| formula | symmetry | system | theory | density of electronic states g(E) within roughly 0.4 eV on either side of the Fermi level [states/eV per atom] |
|---|---|---|---|---|
| Ag₃GaTe₄ | I4̄2m, #121 | neutral boron at an interstitial site, periodic cell with 32 atoms | GGA-PBEsol | 0.459 |